First-principles data

| compound | space group | method | remark | CBM effective mass [mₑ] |
|---|---|---|---|---|
| monoclinic Pb₃SnSe₃S | Cm | DFT (r2SCAN) | doubtful: the cells may differ in a second way, such as a distortion that only some of them made, so their differences needn't come from the stated change | 0.16 |
| rhombohedral LaYLuAlO₆ | R3 | r2SCAN+D3(BJ) | doubtful | 1.42 |
| SrCaN12 | F222 | DFT (r2SCAN) | - | 0.82 |
| trigonal InGa₂TeSe₂ | P3m1 | TASK | - | 0.22 |